Computed values

EuGeRuO6 (No. 149) by r²SCAN -> n-type DOS effective mass 19 m_e, N_C (300 K) 2.1e+21 per cm³, separation between the lowest conduction band and the next one of the same spin 0.05 eV, effective hole mass 14 m_e, valence-band density-of-states effective mass 11 m_e, 300 K effective density of valence-band states N_V 9.6e+20 per cm³
LaMg5 (No. 65) by r²SCAN -> mean La Bader volume 31.8 Å3, mean Mg Bader volume 24.6 Å3